Crystal  System  Method  Remark  Result
wurtzite AlN with Sc on 16.7% of the cation sites  (0001) film at +1% biaxial strain, one quasi-random Al40Sc8N48 cell, single domain  DFT (PBEsol)  not checked against measurements  effective piezoelectric coefficient d33,f of a clamped film along the film normal 10.29 pm/V
sinoite (disilicon dinitride oxide)  P at an interstitial site (P_{i})  r2SCAN meta-GGA  -  d_min(P–O), q = +3 1.73 Å; d_min(P–O), q = +2 1.81 Å; d_min(P–N), q = +1 1.95 Å; d_min(P–O), q = 0 1.53 Å; d_min(P–O), q = -1 1.58 Å; d_min(P–Si), q = -3 2.28 Å
N on C's site in a stack of monoclinic HfO2(001) between Ti3AlC(001) electrodes  2.1 Å inside the electrode from interface 1, at a site bonded to 6 Ti, 7.5×10¹³ per cm²  HSE06 hybrid DFT  one site in one model; run without spin; not checked against measurements  formation energy at the electrode's Fermi level (against N2 molecules and graphite) -1.70 eV
F-terminated β-Ga2O3(010) (11.6 F/nm²)  reaction Ga(SCH3)* + F* + CH3SH(g) → Ga(SCH3)2* + HF(g) at a top Ga atom (originally bonded to 3 F and 2 O), 1.37 nm² cell  ωB97M-V//r²SCAN+rVV10  not checked against measurements; a state may be metastable; the surface is metastable, as it has a lower form  ligand uptake energy (negative = exothermic) -0.13 eV
Al(N(CH3)2)(Me-amd)* → Al(N(CH3)2)* + Me-amd* on the Al/Ir-terminated IrAl(110) surface  Me-amd: N,N'-dimethylacetamidinate  harmonic transition-state theory on RPBE//rev-vdW-DF2  DFT didn't follow the whole path  log10 of the rate constant of the forward reaction in s⁻¹ at 200 °C 0.6; log10 of the rate constant of the forward reaction in s⁻¹ at 300 °C 2.6; log10 of the rate constant of the forward reaction in s⁻¹ at 400 °C 4.0; log10 k_b (s⁻¹ per site, unit coverages) at 300 °C 6.7
hydroxylated m-HfO2(-111), OH_t = 2.3 nm⁻² and OH_br = 2.3 nm⁻² (t = terminal, br = bridging)  reaction O-H* + SiH2(NEt2)2 → O-SiH2(NEt2)* + HNEt2 (first ligand exchange), 1.31 nm² cell  ωB97M-V//r²SCAN+rVV10  not checked against measurements; the reference surface relaxed to a lower form  E_ads of the unreacted molecule (negative = bound) -1.36 eV; E_rxn (separated products vs. separated reactants) -0.23 eV; reaction energy ΔE, separated reactants → separated products, at the most favorable site found -1.62 eV
bare Si(100), with buckled dimers (p(2×2))  surface Si atom (bonded to Si, and to 2 F and N of the adsorbate; 0.1 Å above the adsorbate-free surface's top heavy atom) beside reacted NF3 (split into N (on Si) and 3 × F (on Si)), coverage 0.85 per nm²  PBEsol ΔSCF on r²SCAN+rVV10 geometries  other products may be lower  Si 2p3/2 core-electron binding energy (CEBE) from the adsorbate-free substrate's vacuum level on a scale anchored to one measured line 106.81 eV; Si 2p3/2 binding energy shift relative to the substrate peak 2.47 eV
free-standing fluorite (Fm-3m) CeO2(110) slab with 8 cation layers  with 1 NH3 taken up on each face per 42 Å² cell  one-shot HSE06 on r²SCAN+rVV10 orbitals and geometries  not checked against measurements  surface energy γ (mean of both faces, relative to the crystal and free NH3 at 0 K) 0.92 J m-2; energy relative to the bulk cubic (fluorite, Fm-3m) phase and free NH3 at 0 K 298.5 meV per cation; integral adsorption energy per NH3, starting from the uncovered film (negative for exothermic uptake) -0.633 eV